First-principles data

Crystal; Space group; Theory; Result
Ir2In5; I4/mmm, no. 139; DFT (r2SCAN); total magnetic moment per atom 0.0 μB per atom
double perovskite LiLa2OsO6; -; DFT (r2SCAN); volume 12 Å3/atom